r²SCAN run on cubic TiV₂W (F4̄3m, cubic) finished: volume = 15.0 Å³/atom
r2SCAN+U run on cubic CaMgO₂ (Fd3̄m, cubic) finished: ΔHf = -3.08 eV per atom
r2SCAN+U run on monoclinic Cs₄Mn₃V₄O₁₅ (C2/m, monoclinic), species: O2 finished: reaction energy for O₂ evolution = 5.57 eV per molecule, first-step weight loss due to O₂ release = 1.8 %
r²SCAN run on tetragonal CeBeN₂ (I4̄2d, tetragonal) finished: ρ_calc = 6.54 g/cm3, E_compound − E_competing phases = 347 meV per atom, atomization energy per atom = 5.42 eV per atom
r2SCAN+D4 run on monoclinic I₂O₅ (C2, monoclinic) finished: ρ_calc = 5.40 g/cm3 [experiment: I2O5 (P21/c): density = 5.08 g/cm³]
r²SCAN run on ThMnNi4 (P-6m2) finished: magnetic moment per atom = 0.76 μB/atom
r2SCAN+U run on rhombohedral CoTiNbO₆ (R3, rhombohedral), ISPIN = 1 finished: volume = 11.1 Å³/atom
r2SCAN+rVV10 run on rhombohedral ordered Zr₀.₅Ti₀.₅F₃ (R3̄, rhombohedral) finished: ρ_calc = 3.16 g/cm3, E_compound − E_competing phases = 77 meV per atom, atomization energy per atom = 5.74 eV per atom
r²SCAN run on orthorhombic EuAuIn₂ (Cmcm, orthorhombic) finished: magnetic moment per atom = 1.77 μB/atom
GGA-PBE run on Ca2Ge (Fm-3m) finished: magnetic moment per atom = 0.00 μB/atom
GGA-PBE run on orthorhombic ErNiGe (Pnma, orthorhombic) (remark: 4f moments left out) finished: magnetic moment per atom = 0.00 μB/atom
r²SCAN run on R-Nb₂O₅ finished: calculated bandgap = 2.73 eV [experiment: Nb2O5 (phase not stated): band gap = 3.4 eV (approximate)]